HfZrCl8 (P2) by LDA -> calculated electronic band gap 3.46 eV
Sr<sub>4</sub>Pd<sub>8</sub>BiSb<sub>3</sub> (#42) by r2SCAN+SOC -> calculated electronic band gap 0.00 eV
ordered Mo<sub>0.5</sub>W<sub>0.5</sub>Pt (#12) by BLYP -> calculated electronic band gap 0.00 eV
TaMo<sub>3</sub>(001) surface (#129), slab thickness = 12.7 Å by PBEsol -> calculated electronic band gap 0.00 eV